Within HSE06-D3(BJ)//r2SCAN+rVV10, the reaction Sn-O-H* + AlMe3 → Sn-O-AlMe2* + CH4 (next cycle's ligand exchange; following O-H* + SnCl4 → O-SnCl3* + HCl and then O-SnCl3* + H2O → O-SnCl2(OH)* + HCl and then O-SnCl2(OH)* + H2O → O-SnCl(OH)2* + HCl and then O-SnCl(OH)2* + H2O → O-Sn(OH)3* + HCl; the grafted Sn is bonded to one O and one OH of the surface) on (101) surface of α-cristobalite SiO2 with 4.9 Q³ silanols per nm² (lateral cell size 1.63 nm²) (remark: the starting surface has a lower form) is found to have a calculated electronic gap of the thin slab model with its surface states prior to the reaction step of 6.18 eV, an E_HOMO (slab, vs. vacuum, before reaction) of -8.82 eV, an energy of the slab's lowest unoccupied state relative to the vacuum level before reaction of -2.64 eV, a calculated band gap of the thin slab at the transition state (surface states included) of 4.36 eV, a calculated thin-slab band gap with surface states for the product surface after any gaseous product has desorbed of 3.96 eV and a post-reaction HOMO level of the slab relative to E_vac (any gaseous by-product removed) of -6.66 eV.